First-principles data

DFT-LDA run on trigonal ordered GaTe0.25Se0.75 (space group P-3m1), ordered P-3m1 structure with 17% unlike-atom pairs finished: m_h* (harmonic average over directions) = 0.137 m_e
DFT (PBE) run on rhombohedral ordered Si0.5Sn0.5 (space group R3m), -1% biaxial strain parallel to (0001) finished: m_h* (harmonic average over directions) = 0.083 m_e, strain energy = 2.400 meV/atom, average in-plane normal stress (+ tensile, − compressive) = -1.374 GPa